Simulation summary

crystal  space group  system  theory  remark  theoretical Eg [eV]  experiment
ordered Mg₀.₅Cd₀.₂₅Zn₀.₂₅O  P4/mmm, No. 123  -  HSE06@PBE  -  1.72  -
BiSbSe₂Te  R3m, No. 160  -  revPBE  -  0.33  BiSbSe2Te (phase not stated): band gap 0.3 eV (single crystal, approximate, bulk gap of topological insulator)
MnP-type IrSi  Pnma, No. 62  at 2.5 gigapascals  DFT (r2SCAN)  -  0.00  -
B3 AlSb  -  -  hybrid DFT (HSE06)  -  1.77  band gap 1.6 eV (sphalerite, 298 K)
CsNdO₂  I4₁/amd, No. 141  -  DFT (r2SCAN)  doubtful: the run may have ended in a false, metastable or unconverged electronic or spin state  0.00  -
CMo₂NTi₂  I-4m2, No. 119  -  MS2  -  0.00  -
ordered Si₀.₅Ge₀.₅  P3m1, No. 156  -  hybrid DFT (HSE06)  -  0.92  Si0.5Ge0.5 (alloy, amorphous): optical gap 1.45 eV (film, hydrogenated a-Si,Ge:H, about 50 at.% Ge, glow discharge, Tauc plot)
Cu₂InO₄Sc  P-3m1, No. 164  -  DFT (r2SCAN)  -  1.06  -
ordered Si₀.₅Ge₂.₅N₄  Pm, No. 6  -  DFT (LDA)  -  2.48  -
ordered Mg₀.₅Hg₀.₅Se  R3m, No. 160  under biaxial strain of +2% in the (10-10) plane, other dimensions fixed  HSE06@PBE  -  1.01  -
cuprite (Cu₂O)  -  -  hybrid DFT (HSE06)  -  2.10  band gap 2.1 eV (298 K)
GeSi₅  C2/m, No. 12  -1.5% strain along [001], no Poisson relaxation  AM05  -  0.25  -
O₆SnSr₂Ti  I4/m, No. 87  -  DFT (LDA)  -  3.03  -
O₅Ta₂  Cmmm, No. 65  -  AM05  -  2.13  O5Ta2 (phase not stated): band gap 4.0 eV (approximate)
Ti2Ag  I4/mmm  -  optB88-vdW  -  0.00  -
GeO₁₂Si₄Sn  C2, No. 5  +2% equibiaxial strain in (001)  HSE06@PBE  -  5.48  -
B2 W₀.₅Mo₀.₅  -  -  revTPSS  -  0.00  -
ordered LiTa₀.₅Nb₀.₅O₃  Pmm2, No. 25  -  HSE06@PBE  -  3.85  -
α-Ta  -  +0.5% equibiaxial strain in (001)  RPBE  -  0.00  unstrained Ta (Im-3m): band gap 0 eV (a metal, no gap)
AsLi₃  Fm-3m, No. 225  -  PBE0  -  2.49  -
Mg2STe  P63mc  -  hybrid DFT (HSE06)  -  2.38  -
ordered Ti₂In₀.₅Al₀.₅O  P-6m2, No. 187  +0.8% equibiaxial strain in (10-10)  DFT (PBE)  -  0.00  -
O₆PbSnSrTi  Pmm2, No. 25  -  DFT (r2SCAN)  -  3.22  -
ordered SnS₀.₅Se₁.₅  P-3m1, No. 164  +0.5% equibiaxial strain in (0001)  HSE06@PBE  -  1.32  -